crystal & system & functional & remark & result \\
\hline
bare Ru(0001) & bis(ethylcyclopentadienyl)ruthenium adsorbed on a full inhibitor layer of C6H6 (bound by C6H6 → C6H6*; 2.5 per nm²), 1.57 nm² cell & transition-state theory on rev-vdW-DF2//r²SCAN+rVV10 & not checked against measurements; with estimated vibrations & activation energy of non-dissociative desorption at 250 °C (Arrhenius) 0.58 eV; log10 of the rate coefficient for molecular desorption in s⁻¹ at 150 °C 11.3; log10 of the rate coefficient for molecular desorption in s⁻¹ at 250 °C 12.6 \\
amorphous SiO2 with 4.1 OH per nm² & MoCl5 adsorbed on a full inhibitor layer of butyltrihydroxysilane (bound by Si(nBu)(OH)3 + H* → SiC4H11O2* + H2O; 2.8 per nm²), 1.45 nm² cell & transition-state theory on rev-vdW-DF2//r²SCAN+rVV10 & not checked against measurements; one patch of a glass that a learned potential made; the slab has a lower form; with estimated vibrations & activation energy of non-dissociative desorption at 400 °C (Arrhenius) 0.91 eV; log10 of the rate coefficient for molecular desorption in s⁻¹ at 250 °C 8.7; log10 of the rate coefficient for molecular desorption in s⁻¹ at 400 °C 10.7; log10 of the rate coefficient for molecular desorption in s⁻¹ at 550 °C 11.9 \\
bare W(110) & Mo(CO)6 adsorbed on a full inhibitor layer of (dimethylamino)trimethylsilane (bound by SiMe3(NMe2) → SiC5H14N* + ½ H2; 2.0 per nm²), less one molecule per cell,, 1.48 nm² cell & transition-state theory on r²SCAN+rVV10 & not checked against measurements; with estimated vibrations & activation energy of non-dissociative desorption at 250 °C (Arrhenius) 0.73 eV; log10 of the prefactor of molecular desorption in s⁻¹ at 250 °C 19.5; log10 of the rate coefficient for molecular desorption in s⁻¹ at 150 °C 10.8; log10 of the rate coefficient for molecular desorption in s⁻¹ at 250 °C 12.5 \\
OH/NH-covered β-Si$_3$N$_4$(0001), with 6.0 OH nm⁻² and 6.0 NH nm⁻² & tricarbonyl(trimethylenemethane)ruthenium adsorbed, lateral cell area: 1.50 nm² & transition-state theory on HSE06-D3(BJ)//r²SCAN+rVV10 & not checked against measurements; the slab has a lower form & activation energy of non-dissociative desorption at 250 °C (Arrhenius) 0.52 eV; log10 of the rate coefficient for molecular desorption in s⁻¹ at 150 °C 11.0; log10 of the rate coefficient for molecular desorption in s⁻¹ at 250 °C 12.2; log10 of the rate coefficient for molecular desorption in s⁻¹ at 350 °C 13.0 \\
non-crystalline Al$_2$O$_3$ with 7.2 surface OH groups per square nanometer & Mo(C6H6)2 adsorbed on a full inhibitor layer of bis(dimethylamino)dimethylsilane (bound by SiMe2(NMe2)2 + H* → SiC4H12N* + C2H7N; 1.8 per nm²), lateral cell area: 1.11 nm² & transition-state theory on optB88-vdW//r²SCAN+rVV10 & not checked against measurements; a structure isn't fully relaxed; one patch of a glass that a learned potential made; the slab has a lower form; with estimated vibrations & activation energy of non-dissociative desorption at 250 °C (Arrhenius) 0.69 eV; log10 of the rate coefficient for molecular desorption in s⁻¹ at 150 °C 8.2; log10 of the rate coefficient for molecular desorption in s⁻¹ at 250 °C 9.8; log10 of the rate coefficient for molecular desorption in s⁻¹ at 350 °C 10.8 \\
clean Mo(110) & 1,3-dimethylimidazol-2-ylidene adsorbed, lateral cell area: 1.12 nm² & transition-state theory on r²SCAN+rVV10 & - & activation energy of non-dissociative desorption at 250 °C (Arrhenius) 3.66 eV; log10 of the prefactor of molecular desorption in s⁻¹ at 250 °C 19.2; log10 of the rate coefficient for molecular desorption in s⁻¹ at 150 °C -24.4; log10 of the rate coefficient for molecular desorption in s⁻¹ at 250 °C -16.1; log10 of the rate coefficient for molecular desorption in s⁻¹ at 350 °C -10.4; log10 of the rate coefficient for molecular desorption in s⁻¹ at 450 °C -6.4 \\